First-principles data

HSE06 hybrid DFT run on monoclinic Ba2CN2Br2 (C2/m), (010) face, t_film = 9.2 Å finished: ionization energy = 5.40 eV
r2SCAN meta-GGA run on orthorhombic Zn3AgBa2Sb4 (C222), germanium atom occupying an antimony lattice site (site 1 of 3), substituted fraction x = 1/12 finished: substitutional energy = 0.24 eV
r2SCAN+rVV10 run on monoclinic Al4ZnGeN6 (Cm), neutral nitrogen vacancy (site 3 of 4), 36 atoms per supercell finished: net μ_spin per cell = 1 μ_B, highest spin moment of any atom = 0.099 μ_B
r2SCAN meta-GGA run on rhombohedral IGZO (R3m), cadmium atom occupying an indium lattice site, substituted fraction x = 1/4 finished: net μ_spin per cell = 1 μ_B, highest spin moment of any atom = 0.152 μ_B
HSE06 hybrid DFT run on FrRhF6 (R-3), (11-20) surface, 4.0 Å film finished: surface energy σ = 0.07 J/m^2
r2SCAN meta-GGA run on orthorhombic Pb2SSe (Pmmm) finished: lattice constant a = 4.294 Å, unit-cell edge length b = 6.084 Å, cell parameter along the c axis = 12.89 Å
DFT (PBEsol) run on tetragonal ZnPd6Si (I4/mmm), (100) face, t_film = 10.1 Å finished: work function φ = 4.99 eV
r2SCAN meta-GGA run on orthorhombic InAu14Pd (Amm2), neutral interstitial hydrogen, 32-atom host supercell, chemical potentials taken from the elemental phases finished: defect formation energy = 0.65 eV
DFT-LDA run on rhombohedral SnGe7 (R3), neutral germanium vacancy (site 2 of 3), 32 atoms per supercell finished: density of electronic states g(E) within roughly 0.4 eV on either side of the Fermi level = 0.283 states/eV per atom
HISS run on Ba2IrNiZn6 (R-3m) finished: density of electronic states g(E) within roughly 0.2 eV on either side of the Fermi level = 0.197 states/eV per atom
HSE06 hybrid DFT run on tetragonal Ge2C (I4_1/amd), (110) face, t_film = 14.7 Å finished: work function φ = 5.08 eV
DFT (PBEsol) run on cubic strontium titanate, gold atom occupying a titanium lattice site, 12.5% Au substitution (remark: doubtful: the cell's symmetry or starting geometry may have kept it from a lower structure) finished: theoretical largest energy gap near the Fermi level = 0.606 eV, theoretical gap between the highest occupied and lowest unoccupied levels = 0.000 eV [experiment: undoped SrTiO3 (Pm-3m): band gap 3.2 eV (bulk)]
r2SCAN meta-GGA run on SnPtSe, (100) film, t ≈ 9 Å, outermost Sn atoms replaced with Ge finished: ionization energy = 4.97 eV
HSE06 hybrid DFT run on monoclinic Al2InNAs2 (Cm), (010) face, t_film = 3.7 Å (remark: doubtful: it includes the strain energy of another functional's geometry) finished: surface energy σ = 0.46 J/m^2
MACE-MPA-0+D3(BJ) (machine-learned potential) run on monoclinic Ga2Rb2As2O (C2/m) finished: average volume per atom = 23.8 Å3/atom
r2SCAN+D3(BJ)-ATM run on tetragonal PdLaGe2Si (I4mm), (100) face, t_film = 8.9 Å finished: surface energy σ = 1.06 J/m^2
PET-OMat-S (machine-learned potential) run on trigonal Cu4NaSe3S (P3m1) finished: heat of formation = -0.29 eV atom⁻¹
rMS-RPBEl run on La4SbTe7 (P-4m2), neutral Te vacancy (site 3 of 5), 24-atom cell finished: density of electronic states g(E) within roughly 0.4 eV on either side of the Fermi level = 0.166 states/eV per atom
r2SCAN meta-GGA run on tetragonal Ge2Si (I4_1/amd), neutral germanium vacancy, 30 atoms per supercell finished: average outward relaxation of the first-neighbor shell around the defect = -0.267 Å, maximum host-atom displacement = 0.364 Å
MS-PBEl run on MnFeAs (F-43m), (110) surface, 7.7 Å film (remark: doubtful) finished: density of electronic states g(E) within roughly 0.2 eV on either side of the Fermi level = 0.513 states/eV per atom, spin polarization near the Fermi level = 77.65 %, highest spin moment of any atom = 3.445 μ_B
r2SCAN meta-GGA run on perovskite NbCaO3, (100) face, t_film = 11.3 Å finished: work function φ = 2.91 eV
DFT-LDA run on cubic copper germanide (Pm-3m), (111) face, t_film = 14.8 Å (remark: doubtful: it includes the strain energy of another functional's geometry) finished: surface energy σ = 1.42 J/m^2
r2SCAN meta-GGA run on rhombohedral Sc2SiS (R-3m), (11-20) face, t_film = 3.7 Å finished: surface energy σ = 1.21 J/m^2
r2SCAN+D3(BJ) run on cubic perovskite cesium strontium fluoride, potassium atom occupying a strontium lattice site, substituted fraction x = 1/8 finished: substitutional energy = 7.37 eV
DFT-LDA run on Be4FeSi (F-43m), Ru substituting for Fe, 1 in 8 finished: substitutional energy = -0.26 eV
r2SCAN meta-GGA run on rhombohedral Al2Ga3P2Sb3 (R3m) finished: density of electronic states g(E) within roughly 0.2 eV on either side of the Fermi level = 0.024 states/eV per atom
DFT-LDA run on monoclinic Sn2TaZrS8 (P2/m) finished: density of electronic states g(E) within roughly 0.4 eV on either side of the Fermi level = 0.255 states/eV per atom
HISS+SOC run on trigonal strontium phosphide (P-3m1), (10-10) face, t_film = 8.8 Å finished: ionization energy = 3.79 eV
HSE06 hybrid DFT run on Hf5Fe4Cu (P4/mmm), (110) surface, 8.7 Å film (remark: doubtful: it includes the strain energy of another functional's geometry) finished: surface energy σ = 1.60 J/m^2
HSE06 hybrid DFT run on rhombohedral Hg4CdSe2Te3 (R3m), (11-20) face, t_film = 9.0 Å (remark: doubtful: the cells may differ in a second way, such as a distortion that only some of them made, so their differences needn't come from the stated change) finished: theoretical band gap = 1.42 eV
HSE06 hybrid DFT run on monoclinic Mo3W4Ta4 (C2/m) (remark: doubtful: it includes the strain energy of another functional's geometry) finished: heat of formation = -0.09 eV atom⁻¹
r2SCAN meta-GGA run on tetragonal PdLaGeP (P4/nmm), (100) face, t_film = 12.5 Å finished: average nearest-neighbour interatomic distance = 2.504 Å, distance between the top and bottom atomic planes of the slab = 10.99 Å, separation of the closest pair of atoms = 2.296 Å